First-principles data

We ran HSE06 hybrid DFT on triclinic Ba2Sr2Ti2Te3Se5 in P1 and found that its density is 4.632 g cm⁻³, its average nearest-neighbor distance is 2.661 Å, its unit-cell edge length a is 7.333 Å, its lattice parameter b is 7.462 Å, its c-axis length is 9.183 Å and its average Se nearest-neighbor distance is 2.353 Å.
When monoclinic Ca4Pd4ZnAg in C2/m is calculated with r2SCAN meta-GGA, the density is 5.865 g cm⁻³, the average nearest-neighbor distance is 2.736 Å, the unit-cell edge length a is 7.209 Å, the lattice parameter b is 8.579 Å, the c-axis length is 7.204 Å and the angle between the a and c axes of the conventional cell is 105.2 °.
We ran r2SCAN meta-GGA on tetragonal InNi2Sn in P4/mmm and found that its density is 9.528 g cm⁻³, its average nearest-neighbor distance is 2.708 Å, its unit-cell edge length a is 4.404 Å, its c-axis length is 3.154 Å and its average of the 12 shortest interatomic distances from the In site is 2.843 Å.
We ran r2SCAN meta-GGA on cubic Co3PtN in Pm-3m (biaxially strained by +2% in the (001) plane) and found that its density is 11.48 g cm⁻³, its average nearest-neighbor distance is 2.058 Å, its shortest Co–neighbor distance in the first coordination shell is 1.868 Å, its first-shell Co bond distance (max.) is 1.933 Å and its ε⊥ (normal to the (001) plane) is -1.429 %.